DFT results

When a 2D sheet of As₂S₃ (arsenic trisulfide) is calculated with DFT-PBE, the calculated widest gap near the Fermi level is 2.184 eV and the calculated gap between filled and empty levels is 2.184 eV. When the (110) RhCuAl₂ surface (space group P4/mmm) (8.4 Å thick) is calculated with rVV10 (remark: doubtful: it includes the strain energy of another functional's geometry), the surface energy is 1.44 J/m2.